First-principles data

* VPt12Au3 (P4/mmm), neutral Au vacancy (site 2 of 2), 32-atom cell: GGA-PBEsol electronic density of states near the Fermi level (within about 0.4 eV) 1.083 states/eV per atom, spin polarization ratio near the Fermi energy 1.91 %, maximum spin magnetic moment on a single atom 0.471 μ_B
* tetragonal PdLaSb₂ (P4/nmm, #129): HSE (remark: doubtful: it includes the strain energy of another functional's geometry) E_form -1.1 eV atom⁻¹
* cubic CuPdZrMg (F4̄3m, #216): r²SCAN calculated band gap 0.0 eV
* hexagonal InZn₃Ag₃ (P6₃/m, #176): rev-vdW-DF2 (remark: doubtful: it includes the strain energy of another functional's geometry) E_form 0.0 eV atom⁻¹
* Ba2PoMnO6 (Fm-3m), neutral Mn interstitial, 40-atom cell: TM (remark: not the ground state; doubtful: the moment doesn't fit the electron count, so bands are partly filled on this k-mesh) total spin moment per cell 17.74 μ_B, maximum spin magnetic moment on a single atom 3.536 μ_B
* Ga2AlP3 (Cc), (010) surface, 11.6 Å film: r²SCAN valence band maximum below the vacuum level 5.7 eV
* tetragonal CuPd₁₂Sb₃ (P4/mmm, #123), neutral Cu_Sb (site 1 of 2), relative to the pure elements, supercell of 32 atoms: r²SCAN formation enthalpy 1.5 eV
* IrRuPt8Ni2Si8 (Pm): HISS+SOC calculated band gap 0.0 eV